{"formula": "dried a-SiO2 with strained, exposed Si atoms and 1.4 free OH groups per nm²", "case": "O atom (bonded to 2 H, and to Si of the surface; donating an H bond to O) of intact adsorbed H2O, at a coverage of 0.69/nm²", "xc": "PBEsol ΔSCF on r2SCAN+rVV10 geometries", "remark": "not checked against measurements; one small patch, and a learned potential made the glass; the surface is metastable, as it has a lower form; at best metastable, as a reacted form is lower", "shift in O 1s core ionisation energy relative to oxygen attached to 2 H in H2O gas [eV]": 1.63}
{"formula": "clean RuAl(110) slab", "case": "O atom (bonded to C) of intact adsorbed Co(CO)3(NO), at a coverage of 1.00/nm²", "xc": "RPBE ΔSCF on r2SCAN+rVV10 geometries", "remark": "not checked against measurements; at best metastable, as a reacted form is lower; a charge-transfer final state, so the main line may lie higher", "O 1s XPS chemical shift referenced to O bonded to C in the free Co(CO)3(NO) molecule after addition of the adsorbate-free surface's work function [eV]": -2.87}
{"formula": "amorphous phase of In-Ga-Zn-O with 2:1:1 cation stoichiometry", "case": "O atom (neighbours Zn at 1.93 Å (which has 4 O), In at 2.09 Å (6 O), In at 2.13 Å (5 O); 2.47 Å from the defect) at interstitial H (charge -1; as H on metal; nearest metals In at 1.8 Å, In at 2.3 Å, Zn at 2.4 Å, Zn at 3.0 Å and Zn at 3.1 Å)", "xc": "HSE06 ΔSCF on r2SCAN geometries", "remark": "not checked against measurements; a learned potential made the glass; usually not the lowest form at this charge; without the cell's charged background, about 0.2 eV higher per unit of positive charge", "O 1s chemical shift in binding energy, referenced to the average of all O sites in the defect-free film [eV]": -0.73}
{"formula": "a-Al2O3 on monolayer MoS2", "case": "O atom (bonded to 3 Al at 1.82 to 1.88 Å; 6.5 Å into the amorphous Al2O3 from the interface) in a stack", "xc": "PBEsol ΔSCF on HSE06+D3(BJ) geometries", "remark": "atoms' shifts narrowly missed their lab check; one small model of the interface", "O 1s core-level shift with respect to the mean binding energy in the a-Al2O3 interior [eV]": -0.56, "initial-state contribution to the O 1s core-level shift relative to the mean line inside the amorphous Al2O3 [eV]": -0.42, "final-state screening component of the O 1s XPS shift from the mean line in the bulk-like region of the amorphous Al2O3 [eV]": -0.14}
{"formula": "amorphous phase of In-Ga-Zn-O with 3:2:1 cation stoichiometry", "case": "O atom (neighbours Zn at 1.94 Å (which has 4 O), In at 2.09 Å (5 O), In at 2.10 Å (5 O)), pristine structure from quench run 2", "xc": "r2SCAN ΔSCF", "remark": "not checked against measurements; a learned potential made the glass", "O 1s chemical shift in binding energy, referenced to the average of all O sites in the defect-free film [eV]": -0.37}
{"formula": "amorphous phase of In-Ga-Zn-O with 5:1:3 cation stoichiometry", "case": "O atom (neighbours Ga at 1.85 Å (which has 4 O), Zn at 1.97 Å (4 O), In at 2.24 Å (6 O), Zn at 2.47 Å (4 O)), pristine structure from quench run 2", "xc": "HSE06 ΔSCF on r2SCAN geometries", "remark": "not checked against measurements; a learned potential made the glass", "O 1s chemical shift in binding energy, referenced to the average of all O sites in the defect-free film [eV]": 0.46}
{"formula": "beta-gallia", "sg": "No. 12", "case": "In on the Ga site (In_Ga), charge 0, on the Ga site with 6 O at 1.94 to 2.07 Å, atom: O with 2 Ga at 1.82 Å and 1 In at 2.07 Å, 2.1 Å from the defect", "xc": "HSE06 ΔSCF on r2SCAN geometries", "remark": "such values missed their lab check", "oxygen 1s core-electron binding energy minus its value at the same site in the defect-free lattice [eV]": -0.13, "O 1s binding energy minus its site-averaged value in the defect-free lattice [eV]": 0.00}
{"formula": "amorphous-phase InGaZnO4", "case": "O atom (neighbours Zn at 1.97 Å (which has 4 O), Zn at 1.98 Å (4 O), In at 2.09 Å (5 O), Zn at 2.27 Å (4 O); 2.37 Å from the defect) at an O vacancy (charge 0; the missing O was bonded to 1 In and 3 Zn; nearest metals Zn at 1.7 Å, Zn at 1.9 Å, In at 2.0 Å, Zn at 2.5 Å and Ga at 3.5 Å)", "xc": "HSE06 ΔSCF on r2SCAN geometries", "remark": "not checked against measurements; a learned potential made the glass; it may ionize in a larger cell", "O 1s chemical shift in binding energy, referenced to the average of all O sites in the defect-free film [eV]": -0.44}
{"formula": "hydroxylated monoclinic HfO2(-111), with 2.3 terminal OH and 2.3 bridging OH per nm²", "case": "O atom (bonded to C, and to Hf of the surface) of intact adsorbed benzaldehyde, coverage 0.76 per nm²", "xc": "r2SCAN ΔSCF on r2SCAN+rVV10 geometries", "remark": "not checked against measurements", "core-level O 1s binding-energy shift (relative to O bonded to C in gaseous benzaldehyde) [eV]": 0.57, "initial-state part of the O 1s shift (relative to O bonded to C in gaseous benzaldehyde) [eV]": 1.88, "final-state (screening) part of the O 1s shift (relative to O bonded to C in gaseous benzaldehyde) [eV]": -1.31}
{"formula": "Al2O3/InP(001) stack (In-terminated substrate)", "case": "O atom (bonded to 4 Al at 1.87 to 1.93 Å; 4.4 Å into the amorphous Al2O3 from the interface) in a stack", "xc": "PBEsol ΔSCF on HSE06 geometries", "remark": "atoms' shifts narrowly missed their lab check; one small model of the interface", "O 1s core-level shift with respect to the mean binding energy in the a-Al2O3 interior [eV]": 0.36, "initial-state contribution to the O 1s core-level shift relative to the mean line inside the amorphous Al2O3 [eV]": 0.35, "final-state screening component of the O 1s XPS shift from the mean line in the bulk-like region of the amorphous Al2O3 [eV]": 0.01}
{"formula": "clean α-Al2O3(0001) slab", "case": "O atom (bonded to C, and to Al of the surface) of intact adsorbed EtCOOH, at a coverage of 0.73/nm²", "xc": "PBEsol ΔSCF on r2SCAN+rVV10 geometries", "remark": "not checked against measurements; at best metastable, as a reacted form is lower; less sure, as electrons probably drifted into a level that the hole pulls down", "core-level O 1s binding-energy shift (relative to O bonded to C in gaseous EtCOOH) [eV]": 1.24}
{"formula": "clean TiN(100) slab", "case": "O atom (bonded to C, and to Ti of the surface; O-C 1.23 Å, O-surface Ti 2.13 Å) of intact adsorbed tricarbonyl(1,3-cyclohexadiene)ruthenium, at a coverage of 0.86/nm²", "xc": "RPBE ΔSCF on r2SCAN+rVV10 geometries", "remark": "not checked against measurements", "core-level O 1s binding-energy shift (relative to O bonded to C in gaseous Ru(chd)(CO)3, after adding the adsorbate-free surface's work function) [eV]": -4.54}